First-principles data

Calculations on SrZnPtO4 (P2/m) with hybrid DFT (HSE06) yield an electron effective mass of 1.05 m_e.